DFT results

GaIn3Ni2Fe8 (Pm, #6) by PET-OMat-S (machine-learned potential) → shear modulus (VRH average) 50.66 GPa, modulus of elasticity (Hill average) 133.7 GPa, frequency of the highest optical mode at Γ in the computed cell 282.2 cm-1, ΔE_mix vs. R-3m Fe4NiGa2 and R-3m Fe4NiIn2 10.65 meV per atom, Poisson's ratio (Hill) 0.319, speed of sound (longitudinal, polycrystalline) 4.727 km/s
Ta2Cr2C3 (C2/m, #12) by PET-OMat-S (machine-learned potential) → shear modulus (VRH average) 148.4 GPa, modulus of elasticity (Hill average) 366.9 GPa, Poisson's ratio (Hill) 0.236, speed of sound (longitudinal, polycrystalline) 6.292 km/s, speed of sound (shear waves, polycrystal) 3.698 km/s, elastic Debye temperature θ_D 549.1 K
Pt8Mn (I4/mmm, #139) by PET-OMat-S (machine-learned potential) → shear modulus (VRH average) 62.95 GPa, modulus of elasticity (Hill average) 171.6 GPa, C11 308.8 GPa, C12 139.9 GPa, C13 181.7 GPa, C33 254.4 GPa
CaSc4Ga5 (P4/mmm) by PET-OMAD-S (machine-learned potential) → shear modulus (VRH average) 31.80 GPa, modulus of elasticity (Hill average) 82.76 GPa, C11 81.25 GPa, C12 64.28 GPa, C13 61.33 GPa, C33 87.79 GPa
GaAl3Ni8Ti2Sc2 (Cm, #8) by SevenNet-0 (machine-learned potential) → shear modulus (VRH average) 38.69 GPa, modulus of elasticity (Hill average) 106.3 GPa, frequency of the highest optical mode at Γ in the computed cell 330.1 cm-1, ΔE_mix vs. P-6m2 ScTiNi4Al2 and P-6m2 ScTiNi4Ga2 -1.319 meV per atom, Poisson's ratio (Hill) 0.373, speed of sound (longitudinal, polycrystalline) 5.661 km/s
IrScLu5O12 (P1, #1) by HSE06 → shear modulus (VRH average) 74.89 GPa, modulus of elasticity (Hill average) 194.8 GPa, largest local spin magnetic moment μ_spin 1.464 μB, ΔE_mix vs. R-3 Sc6IrO12 and R-3 Lu6IrO12 2.335 meV per atom, Poisson's ratio (Hill) 0.300, speed of sound (longitudinal, polycrystalline) 5.388 km/s
Sc2Ti2Ni7Pd5 (I-42m) by MACE-MPA-0 (machine-learned potential) → shear modulus (VRH average) 72.61 GPa, modulus of elasticity (Hill average) 189.3 GPa, frequency of the highest optical mode at Γ in the computed cell 249.5 cm-1, ΔE_mix vs. P4/mmm ScTiPd6 and P4/mmm ScTiNi6 56.58 meV per atom, Poisson's ratio (Hill) 0.303, speed of sound (longitudinal, polycrystalline) 5.500 km/s
Al3Cu3Ni3NbTi2 (Imm2, #44) by MACE-MPA-0 (machine-learned potential) → shear modulus (VRH average) 57.73 GPa, modulus of elasticity (Hill average) 154.4 GPa, frequency of the highest optical mode at Γ in the computed cell 311.0 cm-1, ΔE_mix vs. F-43m TiNiCuAl and F-43m NbNiCuAl -2.530 meV per atom, Poisson's ratio (Hill) 0.338, speed of sound (longitudinal, polycrystalline) 5.984 km/s
Ga2AlZn2AuY3 (Amm2, #38) by MACE-MPA-0 (machine-learned potential) → shear modulus (VRH average) 42.18 GPa, modulus of elasticity (Hill average) 107.4 GPa, frequency of the highest optical mode at Γ in the computed cell 224.9 cm-1, ΔE_mix vs. P-62m Y3AuZn2Al3 and P-62m Y3AuZn2Ga3 -1.079 meV per atom, Poisson's ratio (Hill) 0.274, speed of sound (longitudinal, polycrystalline) 4.455 km/s
CsKNa10As4 (C2/m) by MACE-MPA-0 (machine-learned potential) → shear modulus (VRH average) 8.03 GPa, modulus of elasticity (Hill average) 20.83 GPa, frequency of the highest optical mode at Γ in the computed cell 245.8 cm-1, ΔE_mix vs. Immm CsNa5As2 and Immm KNa5As2 3.267 meV per atom, Poisson's ratio (Hill) 0.297, speed of sound (longitudinal, polycrystalline) 3.524 km/s
Ta2MoFe (Fm-3m) by PET-OMat-S (machine-learned potential) → shear modulus (VRH average) 99.57 GPa, modulus of elasticity (Hill average) 259.6 GPa, C11 397.4 GPa, C12 131.4 GPa, C44 81.90 GPa, Poisson's ratio (Hill) 0.303
Hf3Se (I-4) by MACE-MPA-0 (machine-learned potential) → shear modulus (VRH average) 53.46 GPa, modulus of elasticity (Hill average) 142.7 GPa, C11 201.7 GPa, C12 120.3 GPa, C13 104.3 GPa, C33 233.7 GPa
HgZn2O3 (C2/m, #12) by PBEsol → shear modulus (VRH average) 22.46 GPa, modulus of elasticity (Hill average) 63.97 GPa, Poisson's ratio (Hill) 0.424, speed of sound (longitudinal, polycrystalline) 4.400 km/s, speed of sound (shear waves, polycrystal) 1.599 km/s, elastic Debye temperature θ_D 236.5 K
Al3GaAs2SbP (Pm, #6) by PET-OMAD-S+D3(BJ) (machine-learned potential) → shear modulus (VRH average) 34.73 GPa, modulus of elasticity (Hill average) 89.39 GPa, frequency of the highest optical mode at Γ in the computed cell 418.3 cm-1, ΔE_mix vs. Pm GaAl3As2Sb2 and Pm GaAl3As2P2 20.91 meV per atom, Poisson's ratio (Hill) 0.287, H_V (empirical estimate) 5.245 GPa
NiCuTi4 (P4/mmm, #123) by EAM (force field) (remark: doubtful: it relaxed to a cell whose proportions differ from the given one's by over 8%) → shear modulus (VRH average) 37.13 GPa, modulus of elasticity (Hill average) 100.5 GPa, C11 128.5 GPa, C12 104.1 GPa, C13 108.2 GPa, C33 131.3 GPa
CsAgTeCl6 (P312) by PBEsol → shear modulus (VRH average) 3.71 GPa, modulus of elasticity (Hill average) 10.15 GPa, C11 22.10 GPa, C12 14.48 GPa, C13 9.53 GPa
Hf4Cu2YLaN8 (Amm2, #38) by HSE06 → shear modulus (VRH average) 125.3 GPa, modulus of elasticity (Hill average) 312.5 GPa, ΔE_mix vs. Cmcm LaCuHf2N4 and Cmcm YCuHf2N4 3.597 meV per atom, Poisson's ratio (Hill) 0.247, speed of sound (longitudinal, polycrystalline) 6.125 km/s, speed of sound (shear waves, polycrystal) 3.549 km/s
PdBaSeS (P21/m, #11) by PET-OMat-S+D3(BJ) (machine-learned potential) → shear modulus (VRH average) 19.82 GPa, modulus of elasticity (Hill average) 51.46 GPa, frequency of the highest optical mode at Γ in the computed cell 303.9 cm-1, ΔE_mix vs. Cmcm BaPdS2 and Cmcm BaPdSe2 2.678 meV per atom, Poisson's ratio (Hill) 0.298, speed of sound (longitudinal, polycrystalline) 3.511 km/s
InAl5N5As (Cm, #8) by MACE-MPA-0 (machine-learned potential) → shear modulus (VRH average) 71.79 GPa, modulus of elasticity (Hill average) 186.4 GPa, frequency of the highest optical mode at Γ in the computed cell 726.8 cm-1, ΔE_mix vs. P31m In6N5As and P31m Al6N5As 34.15 meV per atom, Poisson's ratio (Hill) 0.298, H_V (empirical estimate) 10.84 GPa
RbKPtTe2 (Imm2) by PET-OMat-S (machine-learned potential) → shear modulus (VRH average) 9.06 GPa, modulus of elasticity (Hill average) 23.86 GPa, Poisson's ratio (Hill) 0.317, speed of sound (longitudinal, polycrystalline) 2.493 km/s, speed of sound (shear waves, polycrystal) 1.291 km/s, elastic Debye temperature θ_D 131.4 K
Cd4SSe2Te (I-42m) by PET-OMAD-S (machine-learned potential) → shear modulus (VRH average) 14.36 GPa, modulus of elasticity (Hill average) 39.28 GPa, C11 59.94 GPa, C12 44.01 GPa, C13 44.24 GPa, C33 60.29 GPa
AuSnBi (R3) by MACE-MPA-0 (machine-learned potential) → shear modulus (VRH average) 7.61 GPa, modulus of elasticity (Hill average) 21.57 GPa, C11 50.02 GPa, C12 40.12 GPa, C13 38.84 GPa, C33 58.03 GPa
TiSi4C5 (Cm, #8) by PBEsol → shear modulus (VRH average) 117.5 GPa, modulus of elasticity (Hill average) 296.6 GPa, Poisson's ratio (Hill) 0.262
Ni4Pd4Mn (I4/mmm, #139) by MACE-MPA-0 (machine-learned potential) → shear modulus (VRH average) 68.28 GPa, modulus of elasticity (Hill average) 180.1 GPa, C11 270.9 GPa, C12 88.26 GPa, C13 138.6 GPa, C33 216.3 GPa